Tl3CdMn2F9 in P-3m1 / HSE06 / computed band gap: 3.9 eV